Simulation summary

an extra Br atom in amorphous Ti35Si22N43, mean over cells, without zero-point energy by RPBE on rescaled r2SCAN geometries (remark: not checked against measurements; a saddle's energy may be too low, if the glass itself settled; leaves out a cell with no converged saddle; for H in metallic glasses such barriers are mostly above the measured ones; a learned potential made the glass) => energy barrier to permeation per permeating atom measured from gas-phase Br2 4.80 eV
one boron atom introduced into the amorphous Ti60Ni40 structure, mean over cells, without zero-point energy by r²SCAN (remark: not checked against measurements; the chain of hops may not join up in DFT; a learned potential made the glass) => permeation activation energy per atom, from α-rhombohedral B 0.37 eV